crystal  space group  case  method  remark  result
TlBr2I  C2/m  -  TASK  -  electron effective mass 0.62 m₀
B2Al3P3Sb2  R3m  -  LDA  doubtful: it includes the strain energy of another functional's geometry  formation energy per atom -0.02 eV/atom
Sn4N  Cmmm  -  LDA  -  lowest optical-branch frequency at the BZ center (negative for an imaginary mode) -203.8 1/cm
TiZrSe4  P2/m  -  HSE06+D3(BJ)  -  lowest optical-branch frequency at the BZ center (negative for an imaginary mode) 40.51 1/cm
argyrodite Li6PO5Cl  -  -  HSE06  -  cell volume per atom 10.7 Å^3/atom
chalcopyrite SnZnSb2  -  (001) in-plane biaxial strain of +1.2%  optPBE-vdW  -  total energy per atom referenced to zero strain 1.503 meV atom⁻¹; average in-plane stress (tensile positive) 0.653 GPa
InGeTe2  R-3m  (0001) in-plane biaxial strain of +3%  rev-vdW-DF2  -  near-Fermi-level density of states (DOS, window half-width ≈ 0.2 eV) 0.483 states/eV per atom; average v_F 6.890 10⁵ m/s; total energy per atom referenced to zero strain 8.514 meV atom⁻¹; average in-plane stress (tensile positive) 1.500 GPa
Ba9Te2Se  C2/m  -  BEEF-vdW  -  cell volume per atom 57.3 Å^3/atom
Zr3Mo2Ti3C8  P3m1  -  BEEF-vdW  -  formation energy per atom -0.08 eV/atom
InAg2NaCl6  R3  (0001) in-plane biaxial strain of -4.5%  HISS  -  calculated bandgap energy 3.88 eV
Pt5ZnSe  P4/mmm  -  r2SCAN+rVV10  -  near-Fermi-level density of states (DOS, window half-width ≈ 0.2 eV) 0.346 states/eV per atom
SrGeTe2  R-3m  -  PBEsol  -  electron effective mass 0.18 m₀